Calculated properties

formula, space group, method, ΔEf [eV/atom]
CsHgTe, C2/m, r2SCAN, -0.72
Li4OCl2, No. 139, r2SCAN, -2.02